Ba2ZnS3 (Pnma), Cu dopant on a Ba site; r2SCAN, against HSE06's band edges; Cu acceptor level above the valence band maximum 1.34 eV; depth ΔE of the deepest defect level from the closer of E_c and E_v 1.34 eV